Simulation summary

| compound | symmetry | system | method | volume change [%] |
|---|---|---|---|---|
| barium chromate(VI) (BaCrO4) | I41/a | at 2.5 GPa | DFT-HSE06 | -3.580 |
| Ba2OsP2 | I4/mmm | at 4 GPa | DFT-r2SCAN | -8.641 |
| Co7IrTi8 | I4/mmm | at 4 GPa | DFT-r2SCAN | -2.208 |
| Al2InN7Sc4 | R-3m | at 4.5 GPa | DFT-r2SCAN | -1.933 |
| C3CrTaW2 | R3m | at 6 GPa | DFT-r2SCAN | -1.774 |
| AlAu6 | R-3 | at 5 GPa | DFT-r2SCAN | -3.796 |
| BiFeO4 | I41/a | at 1.5 GPa | DFT-r2SCAN | -1.261 |
| Ti4RuFe3 | I4/mmm | at 8 GPa | DFT-r2SCAN | -3.484 |
| ytterbium oxysulfide (Yb2O2S) | P-3m1 | at 6 GPa | DFT-HSE06 | -3.889 |
| trifluorophosphine (PF3) | P63 | at 3 GPa | rev-vdW-DF2 | -22.93 |
| Co2Ge2Ni | P4/mbm | at 5 GPa | DFT-r2SCAN | -2.386 |
| AlAu2Cu2Ga3Ta16 | I422 | at 4.5 GPa | DFT-r2SCAN | -2.038 |